Simulation summary

When an In atom (neighbours O at 2.05, 2.11, 2.13 and 2.22 Å; nearest metal Ga at 3.11 Å; 2.06 Å from the defect) at an O vacancy with one H 2.4 Å away (charge 0; as H on metal; the missing O was bonded to 2 In, 1 Ga and 1 Zn; the metals nearest to the vacant site are In at 2.0 Å, In at 2.1 Å, Ga at 2.2 Å, Zn at 2.5 Å and Zn at 3.6 Å) in a-In–Ga–Zn–O with cation ratio In:Ga:Zn = 1:3:2 is calculated with LAK on r2SCAN geometries (remark: a learned potential made the glass; this form is never the stable one in HSE06), the spin-up minus spin-down s-electron count in the atomic PAW sphere is 0.023 electrons, the p-projected spin density integrated over the atomic PAW sphere is 0.021 electrons and the n<sub>d</sub>↑ − n<sub>d</sub>↓ in the atom's PAW sphere is 0.006 electrons.
We ran PBEsol (partly with r2SCAN force constants) + T-matrix and Boltzmann transport on a substitutional Te dopant in diamond cubic Si (neutral, 1e20 defects/cm³) (remark: the same calculation in r2SCAN missed its lab check; rough, as its electronic state depends on the k-points; sensitive to a small gap between the defect's levels) and found that its decrease in the lattice contribution to the thermal conductivity at 300 K is 63 % and its 300 K thermal resistivity rise due to defects is 13 m K/kW.